formula  symmetry  method  result
low-temperature LiGaSi2O6 clinopyroxene  -  G0W0 with the Bethe-Salpeter equation (from r²SCAN)  computed optical energy gap from BSE on top of G0W0 7.42 eV; energy of the lowest-lying direct excitonic state at the G₀W₀+BSE level 7.44 eV; computed electron–hole binding energy counted in the optical gap E_opt 0.61 eV
AgTaO2(TeO3)  C2/m, no. 12  r2SCAN  formation energy per atom -1.75 eV per atom